{"compound": "rhombohedral InGa3P3Sb", "space_group": "R3m, no. 160", "method": "r2SCAN+SOC", "remark": "doubtful: it includes the strain energy of another functional's geometry", "E_f [eV per atom]": -0.30}
{"compound": "tetragonal Sn2GeSi", "space_group": "P-4m2, no. 115", "method": "PBEsol", "C44 [GPa]": 42.03, "Voigt-Reuss-Hill Poisson ratio ν_VRH": 0.250, "empirically estimated Vickers hardness [GPa]": 5.053, "longitudinal wave velocity of the polycrystalline aggregate [km/s]": 4.461, "v_t (polycrystal) [km/s]": 2.575, "Θ_D (elastic) [K]": 280.9}
{"compound": "orthorhombic Zr2TaN3", "space_group": "Immm, no. 71", "method": "PBEsol", "E_f [eV per atom]": -1.65}
{"compound": "tetragonal Co2B (dicobalt boride)", "space_group": "I4/mcm, no. 140", "system": "pressure: 8 GPa", "method": "HSE06", "lowest optical-branch frequency at the BZ center (negative for an imaginary mode) [cm^-1]": -517.5}
{"compound": "cubic HfPtNiZn", "space_group": "F-43m, no. 216", "method": "HSE12+SOC", "remark": "without LO-TO splitting", "ω_max(Γ) [cm^-1]": 167}
{"compound": "tetragonal Sr2PoS", "space_group": "P4/mmm, no. 123", "method": "PET-MAD-S 1.6 (machine-learned potential)", "energy of mixing ΔE_mix (reference states: SrPo and SrS, both in space group Fm-3m) [meV atom⁻¹]": 145.0}
{"compound": "tetragonal BaAl2AgSi", "space_group": "I4mm, no. 107", "method": "r2SCAN", "density ρ [g/cc]": 4.887, "average nearest-neighbor distance ⟨d_NN⟩ [angstrom]": 2.791, "a [angstrom]": 4.376, "lattice constant c [angstrom]": 11.61, "average nearest-neighbor distance at the 4-coordinate Al site [angstrom]": 2.662}
{"compound": "orthorhombic TiV3C4", "space_group": "Pmm2, no. 25", "method": "v2-sregTM", "DOS within ~0.2 eV of E_F [states/eV per atom]": 0.559}